Calculated properties

[DFT (r2SCAN)] amorphous gallium-zinc oxide (1:5 Ga:Zn), Zn atom (bonded to 4 O at 1.94 to 2.05 Å) (the higher in coupling of 2 such), defect-free, melt-quenched sample 6 (remark: such values missed their lab check; a learned potential made the glass; the sign means little, as η is near 1): ⁶⁷Zn quadrupole coupling constant (C_Q) = 21.5 MHz, asymmetry parameter η of the electric field gradient tensor = 0.90
[hybrid DFT (HSE06)] tetragonal O4SiZr (No. 141), yttrium-on-zirconium substitution (Y_{Zr}), charge 0, spin 1/2, about C1 symmetry, nucleus: O with 1 Si at 1.64 Å and 2 Zr at 2.16 to 2.28 Å, 2.69 Å from the atom with the most spin (remark: the defect's images may have set the spin's place): p contribution to the site's PAW-sphere spin magnetisation = 0.012 electrons
[HSE06 on r2SCAN geometries] amorphous gallium-zinc oxide (1:1 Ga:Zn), Zn atom (with a share of the trapped electrons; neighbours O at 1.92, 1.96 and 2.11 Å; nearest metal Ga at 2.42 Å; 2.41 Å from the defect) at interstitial H (charge -1; as a hydroxyl; nearest metals Zn at 2.4 Å, Zn at 2.5 Å, Ga at 2.6 Å, Ga at 2.7 Å and Zn at 2.7 Å) (remark: such values missed their lab check; a learned potential made the glass; metals trap two of the electrons; includes a lasting rearrangement of the glass): ⁶⁷Zn quadrupole coupling constant (C_Q) = -23.3 MHz, asymmetry parameter η of the electric field gradient tensor = 0.59
[PBE0-D3(BJ)//ωB97X-D3(BJ)] gas-phase ligand-exchange reaction TiBr4 + GeH4 → TiHBr3 + GeH3Br (remark: not checked against measurements): Δ‡H at 298 K (singlet PES, referenced to separated reactants) = 124.3 kJ mol⁻¹
[LAK ΔSCF on r2SCAN geometries] amorphous indium-zinc oxide (1:5 In:Zn), metal atom (of those within 4 Å) whose 1s level changes most at interstitial H (charge +1) (remark: not checked against measurements; a learned potential made the glass; without the cell's charged background, about 0.2 eV higher per unit of positive charge; some sites include a lasting rearrangement of the glass): mean Zn 2p core-level binding-energy shift over 25 Zn sites (relative to the Zn mean in the defect-free film) = 0.19 eV, Zn 2p XPS binding-energy shift from the element's average in the defect-free film (lowest of 25 sites occupied by Zn) = -0.37 eV, shift in Zn 2p core-electron binding energy (ΔCEBE) from the Zn average of the film without defects, maximum of 25 zinc sites = 0.87 eV, mean shift in Zn 2p core-electron binding energy (ΔCEBE) across the 3 sites whose first coordination shell is 3 O, measured from the Zn average in the defect-free film = 0.61 eV, mean shift in Zn 2p core-electron binding energy (ΔCEBE) across the 21 sites whose first coordination shell is 4 O, measured from the Zn average in the defect-free film = 0.14 eV
[r2SCAN molecular dynamics] initially bare Mo(110), then modified (added S: 4.8 per nm²), recoil ejection of S from the surface, kick along the outward normal to the S atom, which has 3 S-Mo bonds to the surface and is outermost, 0.84 nm² cell at 0 K (remark: not checked against measurements): residual outward E_k of escaped S (est., E_recoil = 6.297 eV) = 0.17 eV, residual outward E_k of escaped S (est., E_recoil = 8.494 eV) = 2.48 eV
[ωB97M-V/C-PCM//B3LYP-D4] aqueous-phase HCl attack cleaving the Hf–N linkage of the HfF3-NH2 cluster representing an oxidized hafnium nitride surface, route starting with metal binding of the new group, in 1 M pre-associated etchant with 3 extra explicit solvent waters (remark: this method missed its lab check; includes the metal's uptake of water; the metal may hold too few waters): G(reactant complex) − G(separated reactants) at 25 °C = -209.8 kJ mol⁻¹, G_rel of the 1st TS (forming Hf–Cl bond, 25 °C, zero at separated reactants) = -192.5 kJ mol⁻¹, ΔG(separated reactants → intermediate) at 25 °C, with the bond still intact and a new ligand other than water on the metal = -215.6 kJ mol⁻¹, free-energy change from the separated reactants to the second transition state (Hf–N bond scission accompanied by hydrogen transfer) at 25 °C = -176.5 kJ mol⁻¹, G(product complex) − G(separated reactants) at 25 °C = -232.9 kJ mol⁻¹
[TASK] an Al vacancy near the interface of pseudomorphic Al0.25Ga0.75N on GaN(0001), 3.5 Å into the Al0.25Ga0.75N from interface 2, the N face, (000-1), of GaN against Al0.25Ga0.75N, at a site bonded to 4 N (remark: one site in one model; one charge is only metastable; the defect moves or rebonds away from this site; the same calculation in HSE06 missed its lab check): +4/+3 trap level above the GaN valence band edge = -0.53 eV
[HSE06 ΔSCF on r2SCAN geometries] amorphous phase of In-Ga-Zn-O with 1:3:2 cation stoichiometry, O atom (neighbours Ga at 1.78 Å (which has 4 O), In at 2.04 Å (5 O), In at 2.13 Å (5 O)), defect-free, melt-quenched sample 8 (remark: not checked against measurements; a learned potential made the glass): O 1s core-level shift (CLS) from the mean O binding energy in the pristine film = -0.44 eV
[r2SCAN+rVV10 on rescaled PBEsol geometries] hexagonal Ti (No. 194), open step edge parallel to [1-100] between (0001) terraces, average of the two alternating single-layer steps on the unreconstructed stepped (1 1 -2 11) surface with 8.0 Å wide terraces (remark: this method missed its lab check; run without spin, though a magnetic state lies lower): step formation energy E_step per unit cell along the step = 457 meV, step energy per unit length = 90.0 meV/Å
[HSE06 ΔSCF on r2SCAN+rVV10 geometries] bare β-Ga2O3 (010) surface, surface O atom (bonded to Ga, and to Si of the adsorbate; 0.7 Å above the adsorbate-free surface's top heavy atom) beside reacted SiF4 (split into F3Si (on Ga and O) and F (on Ga)), coverage = 0.73/nm2 (remark: its lab check passed, but had no case like this; the surface is metastable, as it has a lower form; other products may be lower): O 1s core-level binding energy (CLBE, from the surface's pre-adsorption vacuum level, aligned to one measured peak) = 538.07 eV, O 1s chemical shift referenced to the substrate's own O 1s line = 1.78 eV
[r2SCAN ΔSCF on HSE06 geometries] amorphous In3GaZn2O8 with an amorphous HfO2 overlayer, O atom (bonded to 3 Hf at 2.04 to 2.12 Å; 1.3 Å from the defect's centre; 5.4 Å into the amorphous HfO2 from the interface) at an O vacancy (charge +2; 5.5 Å into the amorphous HfO2 from the interface) in a stack (remark: atoms' shifts narrowly missed their lab check; one small model of the interface; includes a wider rearrangement of the stack; atoms move off their sites): XPS binding-energy shift of O 1s from the same atom's defect-free value = 1.04 eV
[r2SCAN+rVV10] hydroxylated m-ZrO2(-111) with 4.5 bridging OH per nm², reaction O-H* + Zr(OMe)4 → O-Zr(OMe)3* + MeOH (first ligand exchange), cell area 1.33 nm² (remark: charges from the smooth valence density): Bader charge on the reacting H atom in the transition state = 0.63 e, Bader charge on the reacting Zr atom in the transition state = 2.63 e
[RPBE//rev-vdW-DF2] surface step Ir(acac)3* → Ir(CH3C(O)CC(CH3)O)(acac)2* + H* on a slab of Ir(211) carrying 2.2 preadsorbed Si atoms per nm², 1.82 nm² cell, acac: acetylacetonate (remark: the barrier may be far too high, as the path may not begin at the reactant's lowest pose): TS energy vs. gas-phase reactant = 1.40 eV
[DD-r2SCAN] wurtzite AlN (P63mc), Na on Al's site, net spin 3 μB at charge +1 and 2 μB at charge 0 (remark: the spin is unsure; such values missed their lab check): classical (Franck-Condon) emission energy for radiative electron capture at charge +1 = 4.47 eV, Franck-Condon photoionization energy for electron release from charge 0 = 5.95 eV, vertical emission energy for radiative hole capture at charge state 0 = 0.69 eV, E_abs for hole photoemission to the valence band from q = +1 (vertical) = 2.17 eV
[ωB97M-V//r2SCAN+rVV10] hydroxylated α-cristobalite SiO2(101) with 4.9 single silanols per nm², reaction O-H* + V(NEtMe)4 → O-V(NEtMe)3* + HNEtMe (first ligand exchange), 1.63 nm² supercell (remark: r2SCAN+rVV10 missed its lab check on barriers; a barrierless path may exist; a higher saddle may lie on the way; other bonds change too; the saddle covers only a later part of the step): effective energy barrier including the desorption step (largest climb from any state to any later state) = 0.74 eV
[LC-ωPBE-D3(BJ)/SMD//B3LYP-D4] Si-C bond of SiF3-CH2Cl cleaved by water in aqueous solution (a cluster model of an as-made or plasma-treated low-k film), associative pathway in pure water, 3 extra explicit H2O (remark: this method missed its lab check): ΔG‡(25 °C, largest rise from reactants or any earlier minimum) = 138.6 kJ mol⁻¹, log10 of the Eyring rate constant per bond (s⁻¹) in pure water at 25 °C = -11.5
[HISS] monoclinic HfO2, tantalum-tin pair (Ta_{Hf}–Sn_{Hf}), total spin moment of 0 μB in the -1 charge state and 1 μB in the -2 charge state, with a metastable structure in the -1 charge state (remark: the host also self-traps holes; such values missed their lab check): emission FWHM at 0 K for hole capture in charge state -2 = 0.55 eV
[DFT (r2SCAN)] Be-doped polar orthorhombic ZrO2 (Pca2₁) with Be on 3.12% of cation sites and charge-compensating vacancies on 1.56% of O sites, biaxially strained (-2%) (111) film, single Zr31BeO63 SQS, coherent polarization reversal, O-crossing path through Pbcm (cation planes traversed) (remark: not checked against measurements): barrier height for polarization switching = 128.1 meV per formula unit, E_reversed − E_initial (dopants fixed in place) = 9.0 meV per formula unit, half of the polarisation reversal 2P_s along the c-axis = 72.1 μC/cm²
[PBEsol on HSE06 geometries] β-Si3N4 (P63/m), interstitial Ir, charge +1, spin 1, about S6 symmetry, nucleus: Si with 4 N at 1.72 to 1.76 Å, 3.47 Å from the atom with the most spin, mean of 6 alike (remark: the isotropic part lacks core polarization): ²⁹Si a_iso = 1.63 MHz, anisotropic part b of the silicon-29 hyperfine interaction (where A∥ = a + 2b) = -0.29 MHz
[hybrid DFT (HSE06)] amorphous SiO2 with an amorphous Al2O3 overlayer, Al atom (bonded to 2 H at 1.75 to 1.87 Å and 4 O at 1.84 to 1.91 Å; bonded to the added H; 0.3 Å into the amorphous Al2O3 from the interface) at an O vacancy with added 2 H (charge 0; 1.3 Å into the amorphous Al2O3 from the interface) in a stack (remark: one small model of the interface): ground-state IAO charge of Al = 1.17 e
[r2SCAN+rVV10] (010) surface of NiSi (indexed in Pnma with b as the shortest axis), initially clean, following adsorption of 3.5 oxygen atoms per nm², 1.13 nm² supercell (remark: a rebuilt layer, which a real surface needn't reach; the starting surface has a lower form): broken backbonds per supercell = 4
[DFT-PBEsol] surface-hydroxylated α-Al2O3(1-102) with both non-bridging (4.1 nm⁻²) and bridging (4.1 nm⁻²) OH, band of the Al-O stretch of O bonded to three Al and Hf (mixed with the Al-O stretch of OH bonded to Al; one mode per cell) at the reacting site after the step O-H* + HfCl4 → O-HfCl3* + HCl, 1.2 nm² surface cell (remark: not checked against measurements; the product may have lower forms; less sure, as it couples to atoms that were held): infrared intensity I_⊥ (per cell, field perpendicular to the surface plane) = 20 km/mol
[HSE06 on r2SCAN geometries] SiC (P63mc), 6H polytype, in shear on (0001) along [2-1-10], other stresses relaxed (remark: the same calculation in r2SCAN missed its lab check): theoretical strength in shear τ_th (estimated at the strain of the r²SCAN stress peak) = 34.3 GPa
[DFT (r2SCAN)] amorphous In-Ga-Zn oxide (In:Ga:Zn = 3:2:1), O atom (bonded to 3 In and 1 Ga; 2.64 Å from the defect) at interstitial H (charge +1; as a hydroxyl; nearest metals Ga at 2.5 Å, In at 2.6 Å, Ga at 2.6 Å, In at 2.7 Å and In at 2.8 Å) (remark: not checked against measurements; a learned potential made the glass; without the cell's charged background, about 0.2 eV higher per unit of positive charge; with the core hole its sign may differ): initial-state ΔBE(O 1s) vs. the O mean in the defect-free film = 0.52 eV, initial-state O 1s core-level binding energy shift relative to the same atom in the defect-free structure = 0.15 eV
[r2SCAN-D4//ωB97X-D3(BJ)] gas-phase ligand exchange Ni(acac)2 + Al(CH3)3 → Ni(acac)(CH3) + Al(acac)(CH3)2, acac: acetylacetonate (remark: not checked against measurements; a ground state's spin is unsure): ΔH_rxn at 298 K = -71.5 kJ mol⁻¹
[PBEsol on r2SCAN geometries] Nb substituted at the Ru position in non-crystalline Ru80P20, sample mean, one value per site (remark: the same calculation in r2SCAN missed its lab check; a learned potential made the glass; sites were chosen for an easy hop of the host's atom): ΔE_a vs Ru self-diffusion, vacancy hop (barrier difference − binding) = -0.82 eV
[ωB97M-V/SMD//B3LYP-D4 with 12 explicit outer waters plus a DLPNO-CCSD(T) correction found without them] proton dissociation step [Sc(H3SiO4)(H2O)5]^2+ <=> [Sc(H3SiO4)(OH)(H2O)4]^+ + H^+ in water, ligand, in any protonation state: silicate (remark: the same calculation in ωB97M-V/SMD missed its lab check; the method's mean absolute error on like measurements is 1.9 log units): acid dissociation exponent at 25 °C = 2.7
[hybrid DFT (HSE06)] cubic ordered In0.75Al0.25As (No. 215), niobium-on-aluminum substitution (Nb_{Al}), alloy with ordered site occupancies (remark: spin-orbit coupling matters here, and is left out; less sure for a partly filled d or f shell; a charge may not be stable): double donor level (2+/+) above E_v = 0.19 eV, double donor level (2+/+) below E_c = 0.85 eV
[r2SCAN molecular dynamics] bare Ru(0001) slab, one impact of a neutral 35 eV Ar atom, at normal incidence, aiming point 0.1 Å from the highest Ru atom, line of incidence 0.10 Å from surface Ru and 1.48 Å from Ru at a depth of 2.0 Å, substrate at 0 K, depths relative to the highest substrate atom, positive into the substrate (remark: one trajectory, not a mean): depth of the projectile at t = 34.6 fs = -1.66 Å, depth of the projectile at t = 44.6 fs = -2.29 Å, depth of the projectile at t = 54.3 fs = -2.93 Å, depth of the projectile at t = 63.9 fs = -3.57 Å
[optB88-vdW//rev-vdW-DF2] AlHF* → AlF* + H* on the Al-terminated Ni2Al3(10-11) surface (remark: this method puts whole depositions too far uphill): reaction energy with each species adsorbed separately = -0.22 eV
[harmonic transition-state theory on optB88-vdW//rev-vdW-DF2] reaction CoCp(CO)2* → Co(cyclo[CCHCHCHCH])(CO)2* + H* on Co/Si-terminated CoSi(100) precovered with 5.1 I per nm², supercell area of 1.56 nm² (remark: the same calculation in rev-vdW-DF2 missed its lab check on clean surfaces' barriers; the barrier may be too high, as the path starts above the reactants' lowest state; may be too fast, as any rise to the separated fragments isn't counted): base-10 logarithm of the forward reaction rate constant in s⁻¹ at 200 °C = 5.5, base-10 logarithm of the forward reaction rate constant in s⁻¹ at 300 °C = 6.8, base-10 logarithm of the forward reaction rate constant in s⁻¹ at 400 °C = 7.7, common logarithm of the reaction probability per surface collision from the gas phase at 300 °C, layer blocking not included = -7.8